Calculated properties

polarite (Pd2PbBi); DFT (r2SCAN); Pd 4d partial density of states at the Fermi level per eV per Pd atom: 0.21; Pb 6s partial density of states at the Fermi level per eV per Pb atom: 0.055; Pb 6p partial density of states at the Fermi level per eV per Pb atom: 0.37; Bi 6s partial density of states at the Fermi level per eV per Bi atom: 0.054; Bi 6p partial density of states at the Fermi level per eV per Bi atom: 0.44
FeCoP in Pnma, No. 62; DFT (r2SCAN); Fe 3d partial density of states at the Fermi level per eV per Fe atom: 0.44; Co 3d partial density of states at the Fermi level per eV per Co atom: 0.22; P 3p partial density of states at the Fermi level per eV per P atom: 0.046
TiTaPdCu in P4mm, No. 99; DFT (r2SCAN); Ti 3d partial density of states at the Fermi level per eV per Ti atom: 0.53; Ta 5d partial density of states at the Fermi level per eV per Ta atom: 0.71; Pd 4d partial density of states at the Fermi level per eV per Pd atom: 0.15; Cu 3d partial density of states at the Fermi level per eV per Cu atom: 0.085
Mg7In5 in C2/m, No. 12; DFT (r2SCAN); In 5s partial density of states at the Fermi level per eV per In atom: 0.12; In 5p partial density of states at the Fermi level per eV per In atom: 0.44
BaAu2Sb2 in P21/m, No. 11; r²SCAN+rVV10; Ba 5d partial density of states at the Fermi level per eV per Ba atom: 0.24; Au 5d partial density of states at the Fermi level per eV per Au atom: 0.13; Sb 5s partial density of states at the Fermi level per eV per Sb atom: 0.038; Sb 5p partial density of states at the Fermi level per eV per Sb atom: 0.53
TiGeSi in C2/c, No. 15; DFT (r2SCAN); Ti 3d partial density of states at the Fermi level per eV per Ti atom: 0.76; Ge 4s partial density of states at the Fermi level per eV per Ge atom: 0.015; Ge 4p partial density of states at the Fermi level per eV per Ge atom: 0.13; Si 3p partial density of states at the Fermi level per eV per Si atom: 0.13
V5W2Cr in I4/mmm, No. 139; DFT (r2SCAN); V 3d partial density of states at the Fermi level per eV per V atom: 1.08; W 5d partial density of states at the Fermi level per eV per W atom: 0.44; Cr 3d partial density of states at the Fermi level per eV per Cr atom: 1.05
LaAs2P3 in P21/m, No. 11; DFT (r2SCAN); La 5d partial density of states at the Fermi level per eV per La atom: 0.040; La 4f partial density of states at the Fermi level per eV per La atom: 0.017; As 4s partial density of states at the Fermi level per eV per As atom: 0.001; As 4p partial density of states at the Fermi level per eV per As atom: 0.072; P 3p partial density of states at the Fermi level per eV per P atom: 0.019
SrCa2YPd in P4/mmm, No. 123; DFT (r2SCAN); Sr 4d partial density of states at the Fermi level per eV per Sr atom: 0.81; Ca 3d partial density of states at the Fermi level per eV per Ca atom: 0.33; Y 4d partial density of states at the Fermi level per eV per Y atom: 0.92; Pd 4d partial density of states at the Fermi level per eV per Pd atom: 0.060
Sc3Ni8Sn in P3m1; DFT (r2SCAN); Sc 3d partial density of states at the Fermi level per eV per Sc atom: 0.41; Ni 3d partial density of states at the Fermi level per eV per Ni atom: 0.60; Sn 5s partial density of states at the Fermi level per eV per Sn atom: 0.055; Sn 5p partial density of states at the Fermi level per eV per Sn atom: 0.52
HfAg2Zn9 in R-3m; DFT (r2SCAN); Hf 5d partial density of states at the Fermi level per eV per Hf atom: 1.60; Ag 4d partial density of states at the Fermi level per eV per Ag atom: 0.035; Zn 3d partial density of states at the Fermi level per eV per Zn atom: 0.009
Pd3Pt4In in I4/mmm, No. 139; DFT (r2SCAN); Pd 4d partial density of states at the Fermi level per eV per Pd atom: 1.20; Pt 5d partial density of states at the Fermi level per eV per Pt atom: 1.23; In 5s partial density of states at the Fermi level per eV per In atom: 0.12; In 5p partial density of states at the Fermi level per eV per In atom: 0.11